Simulation summary

low-density amorphous InGaZnO₄ (4.75 g/cm³), O atom (neighbours Zn at 1.84 Å (which has 4 O), In at 2.04 Å (5 O), In at 2.05 Å (5 O)), defect-free, quenched sample 1, 1 eV broadening, energy scale calibrated to ZnO's measured peak by LAK with a full core hole on r2SCAN geometries (remark: not checked against measurements; a learned potential made the glass) => O K-edge σ_abs at peak 1 of 4 0.82 Mb, peak absorption cross section at the oxygen K edge (2nd peak out of 4) 0.72 Mb, σ_abs at the 3rd of 4 O K-edge peaks 0.57 Mb, O K-edge XAS peak cross-section (peak 4 of 4) 0.46 Mb